{"compound": "Ge2Si", "space_group": "P3m1", "system": "Ga substituting for Si (site 3 of 4), 1 in 12", "method": "DFT-PBEsol", "lattice constant a [Å]": 3.968, "lattice constant c [Å]": 19.36, "mean distance from the doped site to its 4 nearest neighbours [Å]": 2.438, "change in volume per atom [%]": 0.383}
{"compound": "ditantalum carbide (Ta2C)", "space_group": "Pbcn", "system": "(001) face, 10.7 Å thick layer", "method": "WC", "work function [eV]": 3.13}
{"compound": "HfPtSe3Te", "space_group": "Pm", "system": "2D form, 2L", "method": "r²SCAN+D3(BJ)", "remark": "doubtful", "electron affinity [eV]": 4.97}
{"compound": "TiNb2Al9(100)", "space_group": "C2/m", "system": "13.6 Å thick layer", "method": "DFT (LDA)", "density of states within about 0.2 eV of the Fermi level [states/eV per atom]": 0.518}
{"compound": "skippenite (Bi2Se2Te)", "space_group": "R-3m", "system": "sheet, 2 layers", "method": "DFT (LDA)", "electron affinity [eV]": 4.98}
{"compound": "L12 FePd3(111)", "space_group": "Pm-3m", "system": "8.8 Å thick layer", "method": "DFT-PBEsol", "density of states within about 0.2 eV of the Fermi level [states/eV per atom]": 0.846, "spin polarisation near the Fermi level [%]": -46.08, "largest spin moment on one atom [μB]": 3.212}
{"compound": "ScCoTeSe", "space_group": "P3m1", "method": "PET-OMat-S (machine-learned potential)", "volume [Å³ per atom]": 21.0}
{"compound": "ordered Cd0.5Hg0.25Zn0.25Te", "space_group": "P3m1", "system": "neutral Hg-on-Zn antisite (HgZn), vs. pure elements, 32 atoms/cell", "method": "DFT-PBEsol", "formation energy [eV]": 0.40}
{"compound": "IrCoSi2", "space_group": "P21", "system": "(001) surface, 4.6 Å film", "method": "MACE-MPA-0 (machine-learned potential)", "surface energy [J/m²]": 1.56}
{"compound": "ordered Sn0.25Si0.75(11-20)", "space_group": "P3m1", "system": "8.1-Å-thick slab passivated with hydrogen", "method": "DFT-PBE", "electron affinity [eV]": 3.26}
{"compound": "anti-NiAs-type niobium(III) nitride(10-10)", "system": "7.7 Å thick layer", "method": "rVV10", "work function [eV]": 3.94, "observed": "NbN (phase not stated): work function 3.92 eV"}
{"compound": "TaCo2", "space_group": "R-3m", "system": "neutral Ta vacancy, under +1% of biaxial strain in the (111) plane, 24-atom cell, Co-rich", "method": "DFT-PBE", "remark": "doubtful: it includes the strain energy of another functional's geometry", "formation energy [eV]": 2.12}